Simulation summary

We ran DFT (r2SCAN) on ordered Ta0.25Nb0.75Ru (space group P4/mmm, #123) and found that its theoretical bandgap is 0.0 eV.